crystal & symmetry & case & theory & remark & result \\
\hline
monoclinic LaInSe2 & No. 4 & - & r²SCAN+D3(BJ) & - & electron band mass 0.57 m_0 \\
cubic Cs2CdSnCl6 & No. 225 & - & WC & without LO-TO splitting & ω_max(Γ) 271 1/cm \\
YSc3O8 & Cm & -1.6% biaxial strain in the (010) plane & DFT (PBEsol) & - & volume per atom 10.8 Å3/atom \\
orthorhombic RaMg2TeS2 & No. 71 & keeping the RaMg2SeS2 lattice & DFT (LDA) & - & calculated smallest valence-to-conduction band gap at the same k-point 1.258 eV \\
orthorhombic Rh2PtCu3 & No. 38 & - & DFT (r2SCAN) & - & minimum optical phonon frequency ω_min at the Γ point (imaginary modes negative) 112.0 1/cm \\
TaIrSn & F-43m & - & DFT (r2SCAN) & without LO-TO splitting & ω_max(Γ) 197 1/cm \\
tetragonal ordered YW0.5Mo0.5 & No. 99 & - & PET-OMat-S (machine-learned potential) & - & volume per atom 23.2 Å3/atom \\
rhombohedral Ca2PtSe & No. 166 & keeping the Ba2PtSe lattice & DD-RSH-CAM & - & calculated band gap 1.68 eV \\
tetragonal Rh2PdZn3 & No. 123 & at 8 gigapascals & PET-OMAD-S (machine-learned potential) & - & volume per atom 12.7 Å3/atom \\
cubic Cu3RhAl4 & No. 229 & - & r²SCAN+rVV10 & doubtful: it includes the strain energy of another functional's geometry & mixing energy relative to RhAl and CuAl in the Pm-3m structure -54.36 meV atom⁻¹ \\
Sb2SO6 & C2/c & - & hybrid DFT (HSE06) & - & calculated smallest valence-to-conduction band gap at the same k-point 4.538 eV \\
monoclinic K4InI3Br2 & No. 12 & - & DFT (PBEsol) & - & formation enthalpy -1.49 eV/atom \\